At the GGA-PBEsol level, ZnInGaSe3Te (P1) (+2.4% uniaxial strain along [100], other dimensions held) shows a mean electron effective mass of 0.12 m_e.

At the MACE-MPA-0 (machine-learned potential) level, Ba2Ir2Al7Ga (P2/m) (remark: without LO-TO splitting) shows a highest zone-center phonon frequency of 429 cm-1.

According to r2SCAN+D3(BJ), C12H16Cl4N2O6Pt (P-1) (at a pressure of 8 GPa) has a longest distance from C to its first shell of neighbours of 1.467 Å and a change in volume of -21.56 %.

At the r²SCAN level, Hf5ScRh4 (P4/mmm) shows a formation energy of -0.70 eV/atom.

According to r2SCAN-L, HfWMn4 (F-43m) has a density of states within about 0.2 eV of the Fermi level of 1.599 states/eV per atom.

According to r²SCAN, Pb2MgSe3 (Immm) ((001) plane strained biaxially by +1%) has a hole mass (harmonic mean over directions) of 0.223 m_e, an energy relative to the unstrained cell of 1.608 meV/atom and a mean in-plane stress, positive in tension of 0.990 GPa.

At the vdW-DF-cx+SOC level, FeZn (P4/mmm) shows a density of states within about 0.2 eV of the Fermi level of 0.502 states/eV per atom, a largest spin moment on one atom of 2.329 μB and a largest orbital moment on one atom, in size of 0.058 μB.

At the DD-PBE0 level, SnBrI (Pnma) ((001) plane strained biaxially by +0.5%) shows a theoretical band gap of 3.16 eV.

At the HSE06 level, CrCo4Ga3 (P4/mmm) (at a pressure of 4 GPa) shows a theoretical band gap of 0.00 eV.

At the r2SCAN+rVV10 level, Ge2ZrF8 (C2/m) ([010] axis strained uniaxially by +0.5%) (remark: doubtful: differences from other cells or methods may come from unequal k-meshes, smearings or other settings) shows a mean electron effective mass of 1.79 m_e.

At the PET-OMat-S (machine-learned potential) level, InB2Sb3 (Imm2) shows a shear modulus (Hill average) of 37.89 GPa, a Young's modulus (Hill average) of 95.52 GPa, a Poisson's ratio (Hill average) of 0.261, a Vickers hardness (empirical estimate) of 5.721 GPa, a longitudinal speed of sound in a polycrystal of 4.413 km/s and a transverse speed of sound in a polycrystal of 2.511 km/s.

At the MACE-MPA-0 (machine-learned potential) level, HfCoC2 (P4/nmm) shows a lowest optical phonon at the zone centre (negative if imaginary) of 55.43 cm⁻¹.

At the MACE-MPA-0 (machine-learned potential) level, Cu2MnSiS3Se (Cm) shows a formation energy of -0.49 eV/atom.

At the r²SCAN level, Ba6Cu5O15 (R32) shows a density of 6.121 g/cm³, a mean distance to the nearest neighbour of 2.097 Å, a lattice constant a of 10.02 Å, a lattice constant c of 12.93 Å and a mean distance from the Cu site to its 6 nearest neighbours of 1.983 Å.

At the r²SCAN level, C4Cl3CoO4Pb (R3) (remark: doubtful: it includes the strain energy of another functional's geometry) shows a formation energy of -0.76 eV/atom.

According to BEEF-vdW, V3PtN (Pm-3m) has a Poisson's ratio (Hill average) of 0.287, a longitudinal speed of sound in a polycrystal of 6.405 km/s, a transverse speed of sound in a polycrystal of 3.502 km/s and an elastic Debye temperature of 504.4 K.

According to GGA-PBEsol, NbRuCoTi (F-43m) (remark: not the ground state) has a density of states within about 0.2 eV of the Fermi level of 0.755 states/eV per atom, a mean Fermi velocity of 3.204 10⁵ m/s, a spin polarisation near the Fermi level of 19.46 %, a shear modulus (Hill average) of 64.86 GPa, a Young's modulus (Hill average) of 177.0 GPa and an elastic constant C11 of 283.3 GPa.

According to GGA-PBEsol, PbSnSeTe (P4mm) (+3% uniaxial strain along [001]) has a volume of 30.8 Å³/atom.

According to GW (G0W0 from HSE06), MgGa2SnO6 (P-3m1) has a theoretical band gap of 3.24 eV.

According to GGA-PBEsol, BaMgF4 (Cmcm) (+3% uniaxial strain along [010]) (remark: doubtful: two programs disagree under PBEsol) has a hole mass (harmonic mean over directions) of 7.542 m_e.

At the SevenNet-l3i5 (machine-learned potential) level, Zr2NbWN4 (C2/m) shows a shear modulus (Hill average) of 73.20 GPa, a Young's modulus (Hill average) of 201.1 GPa, a Poisson's ratio (Hill average) of 0.374, a longitudinal speed of sound in a polycrystal of 6.263 km/s, a transverse speed of sound in a polycrystal of 2.811 km/s and an elastic Debye temperature of 417.7 K.

According to PBEsol+DMFT, B2 TaRu (Pm-3m) (at 1.5 GPa) has a theoretical band gap of 0.00 eV.

According to PET-OMat-S (machine-learned potential), Mn2Co4AlSi (R-3m) has a formation energy of -0.43 eV/atom.

At the PET-MAD-S 1.6 (machine-learned potential) level, Rb2Pb2PAs (P3m1) shows a bulk modulus of 24 GPa.